{"formula": "cubic copper (Cu)", "sg": "No. 225", "case": "complex of two silicon atoms replacing two copper atoms, 108-site supercell, 3.66 Å apart, on lattice sites 3.57 Å apart, sharing 4 host neighbours", "xc": "r2SCAN meta-GGA", "remark": "this method missed its lab check on indium's pairs in Cu and Ag; may not be converged with the k-mesh", "pair binding energy (positive when binding is favorable) [eV]": -0.030}